First-principles data

Pt<sub>3</sub>Co<sub>3</sub>Fe<sub>2</sub> [P4mm, #99] / GGA-PBEsol / net moment: 1.46 μB/atom
PtMn<sub>3</sub>N [R-3m, #166], (10-10)-plane biaxial strain: +3% / LDA / net moment: 0.00 μB/atom
VGaAg<sub>2</sub>Te<sub>4</sub> [I-4, #82] / PBE0 / net moment: 0.25 μB/atom
MnBaS<sub>3</sub> [P6<sub>3</sub>/mmc, #194], magnetic ordering: ferromagnetic / GGA-PBE / net moment: 0.59 μB/atom
MnCo2Pt3Ni2 [P4mm] / RPBE / net moment: 1.22 μB/atom
ReK<sub>2</sub>Cl<sub>3</sub>Br<sub>3</sub> [R3m, #160], [0001], [1-100] shear strain component = +1.5% / GGA-PBEsol / net moment: 0.33 μB/atom
NbTiO<sub>4</sub> [P-42<sub>1</sub>m, #113] / GGA-PBE / net moment: 0.09 μB/atom
L12 Fe3Pd [Pm-3m] / WC / net moment: 2.12 μB/atom
CoPdGeSi [P4mm, #99] / GGA-PBEsol / net moment: 0.03 μB/atom
PdRuFe<sub>2</sub> [Pmmm, #47], lattice fixed to that of Fe<sub>2</sub>CoPd / r²SCAN / net moment: 1.50 μB/atom
CoFe<sub>7</sub> [Im-3m, #229] / LDA (VWN) / net moment: 2.16 μB/atom
Fe<sub>2</sub>BiLaO<sub>6</sub> [R3, #146], (0001)-plane biaxial strain: -1.6% / r²SCAN / net moment: 1.00 μB/atom
GaFe<sub>2</sub>O<sub>4</sub> [Imma, #74], (001)-plane biaxial strain: +1.2% / GGA-PBE / net moment: 0.06 μB/atom; vs lab value: unstrained GaFe2O4 (spinel, Fd-3m): saturation moment per atom = 0.679 μB (quenched)
MnCuSb [I-4m2, #119], -3% strain applied along the [100] axis / GGA-PBE / net moment: 0.00 μB/atom
CoK<sub>4</sub>O<sub>3</sub> [Cc, #9] / PBE+U / net moment: 0.38 μB/atom
MoS2 [Pa-3], at 1.5 GPa / rev-vdW-DF2 / net moment: 0.43 μB/atom